Simulation summary

Calculations on Ta3Ni (P4/mmm) with MACE-MPA-0 (machine-learned potential) yield a formation energy of -0.04 eV per atom. Calculations on LiTlTiF6 (P312) with r²SCAN+rVV10 yield a hole mass (harmonic mean over directions) of 1.305 m_e. With HSE06, we obtain for In4N2PAs (Pmm2) a calculated band gap of 0.00 eV. Calculations on BaSr2La (P4/mmm) with r2SCAN yield a volume of 52.6 Å³ per atom. With r2SCAN, we obtain for NbPt3 (Pm-3m) an elastic constant C44 of 81.65 GPa, a Poisson's ratio (Hill average) of 0.371, a longitudinal speed of sound in a polycrystal of 4.563 km/s, a transverse speed of sound in a polycrystal of 2.068 km/s and an elastic Debye temperature of 277.2 K. Calculations on HfNbMo2N4 (P3m1) with PBEsol yield a formation energy of -0.91 eV per atom. With r²SCANh, we obtain for Fr4AuBr3 (Cmmm) a calculated smallest direct gap of 4.059 eV. Calculations on SrZrAu2Zn2 (P-3m1) with PET-OMAD-S (machine-learned potential) yield a formation energy of -0.53 eV per atom. With rVV10, we obtain for Mo2SSeTe2 (R3m) (remark: without LO-TO splitting) a highest zone-center phonon of 384 cm⁻¹. Calculations on Pb4CdSTe4 (R-3m) (at 2 GPa) with PBEsol yield a volume of 29.3 Å³ per atom. With LDA, we obtain for CdGe2Br6 (C2/m) a calculated band gap of 2.27 eV. Calculations on Co2PtNi (I4/mmm) (-2% biaxial strain in the (100) plane) with HISS (remark: doubtful: the run may have ended in a false, metastable or unconverged electronic or spin state) yield a volume of 13.2 Å³ per atom.